Computed values

Formula & Space group & System & Theory & Remark & Relative resistivity change in a transverse magnetic field (orbital effect, averaged over three axes, B times mean free path of 100 T nm) [%] & Relative resistivity change in a transverse magnetic field (orbital effect, averaged over three axes, B times mean free path of 1000 T nm) [%] & Three-axis-averaged longitudinal orbital magnetoresistance at Bλ = 100 T·nm [%] & Three-axis-averaged longitudinal orbital magnetoresistance at Bλ = 1000 T·nm [%] \\
\hline
vanadium hemicarbide & Pbcn, No. 60 & r2SCAN structure, axes a < c < b & r2SCAN + Boltzmann transport with a constant mean free path & not checked against measurements & 1.9 & 61 & 0.99 & 27 \\
copper cobalt sulfide & Fd$\bar{3}$m, No. 227 & r2SCAN structure & PBEsol + Boltzmann transport with a constant mean free path & not checked against measurements & 1.2 & 36 & 0.54 & 10 \\
strontium palladium arsenide SrPd$_2$As$_2$ & I4/mmm, No. 139 & r2SCAN structure & HSE06 + Boltzmann transport with a constant mean free path & not checked against measurements & 0.53 & 20 & 0.19 & 8.7 \\
tantalum ruthenium boride Ta$_3$Ru$_5$B$_2$ & P4/mbm, No. 127 & r2SCAN structure & LAK + Boltzmann transport with a constant mean free path & not checked against measurements & 0.17 & 12 & 0.31 & 26 \\
BaPb$_3$ intermetallic & R$\bar{3}$m, No. 166 & r2SCAN structure & HSE06 + Boltzmann transport with a constant mean free path & not checked against measurements & 7.5 & 130 & 3.9 & 47 \\
NaTl & Fd-3m & r2SCAN structure & HSE06 + Boltzmann transport with a constant mean free path & not checked against measurements; the lattice has imaginary phonons at 295 K in one or more functionals & 3.2 & 90 & 2.2 & 41 \\
InNbS2 & P-6m2 & r2SCAN structure & r2SCAN + Boltzmann transport with a constant mean free path & not checked against measurements & 1.3 & 41 & 0.39 & 8.0 \\
zirconium tritelluride & P2$_1$/m, No. 11 & r2SCAN structure, axes b < a < c & LAK + Boltzmann transport with a constant mean free path & not checked against measurements; without dispersion, so weakly bound layers or chains may lie too far apart & 2.5 & 52 & 1.1 & 13 \\